[rev-vdW-DF2] reaction Ru(Cp)* + O* → Ru* + cyclo[CH(O)CHCHCHCH]* on Ru(10-11) (remark: this method missed its lab check; the path may rise further; a lower path, on which other bonds change too, may exist; only an estimate, as no saddle converged): energy barrier measured from the isolated adsorbed reactants = 2.49 eV
[r2SCAN+rVV10//rev-vdW-DF2] the reaction CH3C(CH2)(CH3)NH2* + O* → CH3C(CH)(CH3)NH2* + OH* on Mo(110) (remark: the same calculation in rev-vdW-DF2 missed its lab check): energy barrier measured from the isolated adsorbed reactants = 1.39 eV